1. Y6Si2SbTe3 (C2/m): r2SCAN+rVV10 lightness in the CIE L*a*b* color space 66, a* coordinate in CIELAB color space 1, b* (CIELAB color) 3, CIELAB chroma 3
2. vanadium hydride VH<sub>2</sub> (#139): r2SCAN lightness in the CIE L*a*b* color space 77, a* coordinate in CIELAB color space -2, b* (CIELAB color) 6, CIELAB chroma 6